DFT results

When Li2SiH6 (P42/mnm) is calculated with r²SCAN, the net spin moment is 0.00 Bohr magnetons per atom.